Computed values

When O3 Pb1 Ru1 [P2₁/m, No. 11] (at 4 gigapascals) is calculated with mBJ, the directionally averaged hole effective mass (harmonic mean) is 0.637 mₑ.
When Cl2 F3 I1 Si1 [Cmce, No. 64] (at 0.5 gigapascals) is calculated with rVV10, the directionally averaged hole effective mass (harmonic mean) is 1.247 mₑ.
We ran SG4 on Ce1 Cs2 I6 [P3̄m1, No. 164] and found that its directionally averaged hole effective mass (harmonic mean) is 0.958 mₑ, its polycrystalline shear modulus in the Voigt-Reuss-Hill approximation is 3.12 GPa, its E_Hill is 8.19 GPa, its elastic modulus C11 is 17.19 GPa and its elastic modulus C12 is 5.67 GPa.
When C1 K2 N2 [C2/m, No. 12] is calculated with optB88-vdW (remark: doubtful), the directionally averaged hole effective mass (harmonic mean) is 3.016 mₑ.
We ran r²SCAN+D3(BJ) on C₃H₁₂AlN [R3m, No. 160] (under biaxial strain of +1.2% in the (112̄0) plane) (remark: doubtful) and found that its directionally averaged hole effective mass (harmonic mean) is 3.420 mₑ.
We ran LDA on Hg1 Pb2 S2 Te1 [Cm, No. 8] (remark: doubtful: the gap is so narrow that the bands may be inverted) and found that its directionally averaged hole effective mass (harmonic mean) is 0.333 mₑ.
When Mg5 S1 Se5 Zn1 [R3, No. 146] is calculated with LDA, the directionally averaged hole effective mass (harmonic mean) is 0.494 mₑ, the polycrystalline shear modulus in the Voigt-Reuss-Hill approximation is 16.06 GPa, the E_Hill is 43.94 GPa, the elastic modulus C11 is 79.74 GPa and the elastic modulus C12 is 48.53 GPa.
When Pb5 Se4 Te4 Zn3 [Cm, No. 8] is calculated with GGA-PBEsol, the directionally averaged hole effective mass (harmonic mean) is 0.456 mₑ and the 50th-percentile optical transition energy is 3.058 eV.